DFT results

## TiMoPtAl3 in Amm2
PET-OMat-S (machine-learned potential) results
energy of formation: -0.6 eV per atom

## Zr3Si in I4/mmm, tetragonal
PBEsol results
energy of formation: -0.4 eV per atom
expt.: Zr3Si (P42/n): formation enthalpy = -52 kcal/mol (single crystal, 298.15 K)

## MnFeCo6B4 in Amm2, orthorhombic
PBEsol results
energy of formation: -0.3 eV per atom

## Ba2Co2OSe2F2 in I4/mmm, tetragonal
r2SCAN results
energy of formation: -2.2 eV per atom

## Ca4AsSe2Cl in I4/mmm, tetragonal
r2SCAN results
energy of formation: -2.1 eV per atom

## SrScGa2 in Amm2, orthorhombic
optB88-vdW results
remark: doubtful: it includes the strain energy of another functional's geometry
energy of formation: -0.4 eV per atom

## TlCu3SeS in C2/m
HSE06 results
energy of formation: -0.3 eV per atom

## SiPtO4 in P2/m, monoclinic
AM05 results
energy of formation: -1.6 eV per atom

## InSbSeTe2 in C2/m, monoclinic
r2SCAN+rVV10 results
energy of formation: -0.3 eV per atom

## B5N4P in I-4
RPA@r2SCAN results
energy of formation: -0.8 eV per atom

## In4Al3GaO12 in P-1
r2SCAN results
energy of formation: -2.4 eV per atom

## Mg3ZnS2Te2 in Pmm2, orthorhombic
r2SCAN results
energy of formation: -1.2 eV per atom

## ordered Mg0.5Hg0.5O in R-3m, rhombohedral
LDA results
energy of formation: -1.8 eV per atom

## AgInTe2 in I-42d, tetragonal
r2SCAN results
energy of formation: -0.4 eV per atom
expt.: formation enthalpy = -123 kJ/mol, or -0.3187 eV/atom

## Cd2Mg2SeTe3 in P3m1
PBEsol results
energy of formation: -0.7 eV per atom

## Ag2Al2Se3S in C2, monoclinic
optPBE-vdW results
energy of formation: -0.7 eV per atom

## Al3Pt in Pm-3m, cubic
MACE-MPA-0 (machine-learned potential) results
energy of formation: -0.5 eV per atom

## YbPdAu4 in F-43m, cubic
HSE06 results
energy of formation: -0.4 eV per atom

## ordered CdSe0.5Te0.5 in R3m, rhombohedral
PBEsol results
energy of formation: -0.4 eV per atom

## Rb2AuCl in Fm-3m, cubic
HSE06 results
energy of formation: -1.1 eV per atom

## ordered AlP0.25As0.75 in Pm, monoclinic
PBEsol results
energy of formation: -0.5 eV per atom

## NiLi7 in Fm-3m, cubic
HSE06 results
remark: doubtful: it includes the strain energy of another functional's geometry
energy of formation: 0.1 eV per atom

## Hf3ScAg4 in I4mm, tetragonal
MACE-MPA-0 (machine-learned potential) results
energy of formation: -0.1 eV per atom

## AuNi2Si in I4/mcm, tetragonal
HSE06 results
remark: doubtful: it includes the strain energy of another functional's geometry
energy of formation: -0.2 eV per atom

## HfPt2S5Se in P3m1
LDA results
remark: doubtful: it includes the strain energy of another functional's geometry
energy of formation: -0.9 eV per atom

## YHfRuIr in I4/mmm, tetragonal
WC results
remark: doubtful: it includes the strain energy of another functional's geometry
energy of formation: -0.7 eV per atom

## RbAuO2 in Cmcm, orthorhombic
LDA results
remark: doubtful: it includes the strain energy of another functional's geometry
energy of formation: -1.0 eV per atom

## BaRh3Sn2 in P6/mmm
r2SCAN+SOC results
energy of formation: -0.6 eV per atom

## Ba2MgF6 in I4/mmm, tetragonal
PBEsol+D3(BJ) results
energy of formation: -3.8 eV per atom

## Au2ZnGeS4 in I-42m, tetragonal
LDA results
energy of formation: -0.3 eV per atom

## CaH4O2BrCl in Imm2
MS1 results
energy of formation: -1.5 eV per atom

## LiSrN in P4_2/mmc, tetragonal
PET-OMat-S (machine-learned potential) results
energy of formation: -0.5 eV per atom